DFT results

[SevenNet-0 (machine-learned potential)] Pb2GeSiO8 (space group C2/m): volume = 12 Å³ per atom
[PBEsol] (0001)-oriented D019 GaFe3 surface, 8.2 Å film: net moment = 1.7 μB per atom
[PBE] CSi3 (space group R3m), (11-20) surface, 6.7 Å film (remark: doubtful: it includes the strain energy of another functional's geometry): surface energy = 1.0 J/m²
[PBE+D3] AuNaF4 (space group I4/mcm), neutral native fluorine interstitial, 24-atom cell: net spin moment of the cell = 0.965 μB, largest spin moment on one atom = 0.324 μB
[PBEsol] HfZrCN (space group R3m), (11-20) surface, 9.8 Å film: density of states within about 0.2 eV of the Fermi level = 0.381 states/eV per atom
[PBE] Cs2RbSn3I9 (space group P-3m1): volume = 49 Å³ per atom
[PBE] (0 0 1)-oriented tetragonal ErLiO2 surface, 7.8 Å film: electron affinity = 3.6 eV
[PBE] AlZr2N MAX phase, substitutional tin impurity at the aluminum site, 1 in 8: density of states within about 0.4 eV of the Fermi level = 0.377 states/eV per atom
[PBE] (10-10)-oriented InN surface, 6.2 Å film: ionization potential = 5.2 eV
[PBE] ZnSe, (10-10) slab, about 10 Å thick, with Te for the outermost Se: electron affinity = 3.8 eV
[r2SCAN] SnSi3 (space group Cmcm), neutral Si-on-Sn antisite, 32-atom cell: mean outward shift of the defect site's first shell of neighbours = -0.161 Å, largest shift of a host atom = 0.174 Å
[PBE+D3(BJ)] Ga4TeSe3 (space group P3m1), substitutional zinc impurity at the gallium site (site 2 of 4), 1 in 16: lattice constant a = 3.862 Å, lattice constant c = 15.85 Å, mean distance from the doped site to its 4 nearest neighbours = 2.456 Å, change in volume per atom = -1.246 %
[PET-MAD-S 1.6 (machine-learned potential)] (0 0 1)-oriented TiHfSi4 surface (space group C2/m), 14.5 Å film: surface energy = 1.9 J/m²
[PBEsol] (1 0 0)-oriented FeLaSi surface (space group P4/nmm), 10.1 Å film (remark: doubtful): density of states within about 0.2 eV of the Fermi level = 1.221 states/eV per atom
[PBEsol] Au, (111) slab, about 12 Å thick, with Pt for the outermost Au: work function = 5.9 eV
[PBE] Ga3AlB2P6 (space group Cm): mean distance from B to its 4 nearest neighbours = 2.077 Å, mean distance from Al to its 4 nearest neighbours = 2.411 Å